Computed values

Ru2W3CN4 (space group P3m1) by AM05 (remark: doubtful: it includes the strain energy of another functional's geometry) → formation energy -0.08 eV per atom
Ga2Fe2Rh3Co (space group Fmmm) by MACE-MPA-0 (machine-learned potential) → formation energy -0.34 eV per atom
Cu4AlTa (space group F-43m) by mBEEF → formation energy 0.03 eV per atom
CdNaRbSe2 (space group I-4m2) by r2SCAN → formation energy -1.13 eV per atom